DFT results

Formula	System	Functional	Remark	Onset of the O K-edge absorption (where the cross-section reaches 0.25 Mb) [eV]	Centroid of the O K-edge absorption (over 528 to 548 eV) [eV]	Peak energy of the O K-edge absorption (1st of 3 peaks) [eV]	Peak energy of the O K-edge absorption (2nd of 3 peaks) [eV]	Peak energy of the O K-edge absorption (3rd of 3 peaks) [eV]
am-InGaZnO4	O atom (neighbours Ga at 1.81 Å (which has 4 O), Zn at 1.97 Å (4 O), In at 2.08 Å (6 O)), defect-free, melt-quenched sample 6, broadened by 1 eV, energy scale aligned to the experimental peak of ZnO	r²SCAN with half a core hole	such values missed their lab check; a learned potential made the glass	531.91	538.85	535.4	538.0	545.6